## BaSrGa4 in P6/mmm
DFT (PBEsol) results
resistivity from phonons at 300 K (in the basal plane): 49.88 μΩ cm
resistivity from phonons at 300 K (along c): 217.3 μΩ cm
electron-phonon coupling constant λ: 0.512
electrons' mean free path at 300 K: 3.537 nm

## KBa2BiO5 in Immm
revPBE0 results
computed band gap: 3.70 eV

## AlCoIrTi in No. 47, on the lattice of TiCoNiAl
PBEsol+SOC results
net magnetic moment: 0.17 μB/atom

## TaWIr6 in P4/mmm
DFT (PBEsol) results
volume: 14.5 Å³/atom

## Mn2CoGa in F-43m, +3.6% biaxial strain in the (001) plane, other dimensions held
AM05 results
density of states within about 0.2 eV of the Fermi level: 0.906 states/eV per atom
mean Fermi velocity: 2.488 10⁵ m/s
spin polarisation near the Fermi level: -34.91 %
largest spin moment on one atom: 3.266 μB

## As2CuSr2Zn in No. 187
hybrid DFT (HSE06) results
elastic constant C33: 79.19 GPa
elastic constant C44: 29.26 GPa
Poisson's ratio (Hill average): 0.229
longitudinal speed of sound in a polycrystal: 4.308 km/s
transverse speed of sound in a polycrystal: 2.555 km/s
elastic Debye temperature: 294.1 K

## Ba3O9Sc4 in No. 148
DFT (PBEsol) results
volume: 14.1 Å³/atom

## Na2LiTaS4 in P-42m, +1% uniaxial strain along [100]
DFT (PBEsol) results
remark: without LO-TO splitting
highest zone-center phonon frequency: 442 cm-1

## CsMg4Sb3 in No. 123, at 2 GPa
HISS+SOC results
computed band gap: 1.28 eV

## Ba4Tl3InBi4 in Cm
DFT (r2SCAN) results
density: 7.226 g/cm³
mean distance to the nearest neighbour: 3.276 Å
lattice constant a: 24.24 Å
lattice constant b: 4.978 Å
lattice constant c: 8.612 Å
β of the conventional cell: 110.8 °

## CGe2Pb2Si3 in No. 5
TPSS results
density of states within about 0.4 eV of the Fermi level: 0.116 states/eV per atom

## LaScN2 in Cmmm
hybrid DFT (HSE06) results
computed band gap: 0.30 eV